Within DFT-LDA, monoclinic BiGaO3 (space group Cm, #8) is found to have a hole mass (harmonic mean over directions) of 1.095 m_e.